Computed values

Q: What does DFT-r2SCAN give for Mg2Pd2Zn in Immm?
A: The lowest optical phonon at the zone centre (negative if imaginary) is 65.20 cm⁻¹.

Task: estimate the DFT-r2SCAN result for HgInSe in P-6m2 (on the lattice of HgAlSe) (remark: doubtful).
Answer: calculated band gap 0.00 eV

Q: What does DFT-r2SCAN give for Nb5Ni in Cmmm ((001) in-plane biaxial strain of -1%)?
A: The lattice constant a is 4.526 Å, the lattice constant b is 13.18 Å, the lattice constant c is 3.338 Å, the density is 8.725 g/cm³, the mean distance to the nearest neighbour is 2.714 Å and the shortest distance from Ni to its first shell of neighbours is 2.712 Å.

Measurements on GeSe2 (amorphous, glass) find an optical gap of 2.24 eV (approximate).
Q: What does vdW-DF-C09 give for GeSe2 in P42/mnm?
A: The calculated band gap is 0.00 eV.

Q: What does HISS+SOC give for MgSnSbBi in R3m?
A: The calculated band gap is 0.00 eV.

Q: What does DFT (LDA) give for Cd3ZnSe4 in R3m?
A: The formation energy is -0.55 eV per atom.

Task: estimate the DFT-HSE06 result for Pr2Zn2Al4SiGe in Amm2.
Answer: density of states within about 0.2 eV of the Fermi level 0.432 states/eV per atom, spin polarisation near the Fermi level -7.92 % and largest spin moment on one atom 2.079 μB

Task: estimate the AM05 result for TaNb2C2 in P4/mbm.
Answer: volume 11.8 Å³ per atom

Q: What does DFT-r2SCAN give for VZnAl2 in I-4m2?
A: The volume is 14.2 Å³ per atom.

Task: estimate the DFT-HSE06 result for Sr2Ir in Fm-3m (remark: doubtful: it includes the strain energy of another functional's geometry).
Answer: formation energy -0.03 eV per atom

Q: What does r2SCANh give for Al4PAs2Sb in I-4?
A: The calculated smallest direct gap is 1.899 eV.

Task: estimate the DFT-r2SCAN result for CaPtZn2 in P4/mmm.
Answer: volume 17.9 Å³ per atom

Q: What does DFT-PBEsol give for Pb3CdTe4 in Pmmm ((001) in-plane biaxial strain of +2%)?
A: The lowest optical phonon at the zone centre (negative if imaginary) is -47.88 cm⁻¹.

Q: What does DFT (LDA) give for Ag2BiGaO4 in P-3m1?
A: The hole mass (harmonic mean over directions) is 1.698 m_e.

Task: estimate the MACE-MPA-0 (machine-learned potential) result for FeTe in P63/mmc.
Answer: lowest optical phonon at the zone centre (negative if imaginary) 67.53 cm⁻¹

Q: What does DFT-PBEsol give for Ba4CaTe5 in R-3m?
A: The hole mass (harmonic mean over directions) is 0.417 m_e, the shear modulus (Hill average) is 18.56 GPa, the Young's modulus (Hill average) is 47.00 GPa, the elastic constant C11 is 56.04 GPa and the elastic constant C12 is 18.31 GPa.

Q: What does r2SCAN+SOC give for Cu2CdSiSeTe3 in Cm (ε_[100] = -3%, uniaxial)?
A: The energy relative to the unstrained cell is 5.044 meV/atom and the uniaxial stress, positive in tension is -2.032 GPa.

Task: estimate the DFT-r2SCAN result for BeHg3Te3S in R3m.
Answer: volume 29.4 Å³ per atom

Q: What does DFT-r2SCAN give for LiTaRuPb in F-43m?
A: The mean lattice thermal conductivity at 300 K is 7.787 W/(m K) and the mean lattice thermal conductivity at 300 K with a single isotope of each element is 7.849 W/(m K).

Q: What does MACE-MPA-0 (machine-learned potential) give for TaAg2Ga3 in P4mm?
A: The formation energy is 0.02 eV per atom.

Task: estimate the PBEsol+DMFT result for Fe3PtB2 in Fmm2 (lattice fixed to that of Fe3NiB2).
Answer: largest lasting moment of a d shell in the paramagnet 1.129 μB, largest instantaneous moment of a d shell 2.011 μB and mass enhancement of the quasiparticles 2.395

Task: estimate the DFT-HSE06 result for W2VSi2Ge in Cmmm (remark: doubtful: it includes the strain energy of another functional's geometry).
Answer: formation energy 0.16 eV per atom

Task: estimate the DFT (LDA) result for ZrTa2 in Fd-3m.
Answer: formation energy 0.06 eV per atom

Q: What does optB86b-vdW give for Ti3C2N in I4/mmm (lattice fixed to that of Zr3C2N)?
A: The density of states within about 0.2 eV of the Fermi level is 0.376 states/eV per atom.

Task: estimate the SCAN result for W2AlSi3 in P4mm.
Answer: density of states within about 0.2 eV of the Fermi level 0.346 states/eV per atom

Q: What does DFT (LDA) give for CsLiSe in P4/nmm?
A: The bulk modulus is 25 GPa.

Task: estimate the DFT-HSE06 result for GeSi3 in P3m1.
Answer: calculated smallest direct gap 1.456 eV

Q: What does DFT-r2SCAN give for Sc4BiSb3Te4 in I4mm?
A: The volume is 27.9 Å³ per atom.

Task: estimate the DFT-HSE06 result for ZrAuIn in F-43m (on the lattice of TiAuIn).
Answer: calculated smallest direct gap 0.924 eV

Q: What does DFT-PBEsol give for full-Heusler MnRh2Sb in Fm-3m?
A: The lowest optical phonon at the zone centre (negative if imaginary) is 83.11 cm⁻¹.

Task: estimate the CHGNet 0.3.0 (machine-learned potential) result for MgIn2SnAs4 in I-42m ((001) in-plane biaxial strain of +1%).
Answer: lowest optical phonon at the zone centre (negative if imaginary) 23.25 cm⁻¹

Q: What does optPBE-vdW give for GaCl in C2/m (+1.2% shear strain between [100] and [010])?
A: The calculated band gap is 0.33 eV.